First-principles data

At the r2SCAN level, orthorhombic ScAgZnSn (Pmmm) shows an E_form of -0.33 eV atom⁻¹.
At the r2SCAN level, trigonal NaTlSO₄ (P31c) shows an E_form of -1.65 eV atom⁻¹.
At the r2SCAN level, monoclinic Rb₂TcCl₂F₄ (C2/m) shows an E_form of -2.43 eV atom⁻¹.
According to r2SCAN, tetragonal SrCa₈Mg₄ (I4/mmm) has an E_form of -0.01 eV atom⁻¹.